Calculated properties

Within r2SCAN+rVV10, the (001) surface plane of CuAu-I-type GaSb₀.₅As₀.₅ (terminated by half a layer of Ga, with As beneath and, on the other side, terminated by half a layer of Ga, with Sb beneath) is found to have a mean specific surface energy of 0.96 J m-2 and an average tensile surface stress (τ11 + τ22)/2 of 0.1 N/m.

The (011) surface plane of orthorhombic TbCoC₂ (space group Amm2, no. 38) (Tb-terminated, with C beneath and, on the other side, Co-terminated, with C beneath) was studied in DFT (r2SCAN), where its mean specific surface energy equals 2.39 J m-2 and its average tensile surface stress (τ11 + τ22)/2 equals 1.2 N/m.